{"formula": "AlInSc₂O₆", "sg": "R3, rhombohedral", "xc": "PBEsol", "conduction-band effective mass [m_0]": 0.50}